When monoclinic Sc3GeTe2 in C2/c, monoclinic is calculated with GGA-PBEsol, the bulk modulus is 73 GPa.
We ran r²SCAN on tetragonal BaMg2AgGa in I4mm, tetragonal and found that its bulk modulus is 39 GPa.
When Ce2Ni2Al3Si5 in Cm is calculated with PET-OMat-S (machine-learned potential), the bulk modulus is 98 GPa.
When orthorhombic Ni2AuZn in Pmmn, orthorhombic is calculated with PET-OMat-S (machine-learned potential), the bulk modulus is 154 GPa.